[HSE06] AlB2-type ZrB2 in P6/mmm, (10-11) facet, 6.5 Å thick film (remark: doubtful: it includes the strain energy of another functional's geometry): surface energy = 3.09 J/m^2
[r2SCAN+rVV10] triclinic AuCoF6 in P-1, 2D sheet, 1 ML: ionization potential (IP) = 8.71 eV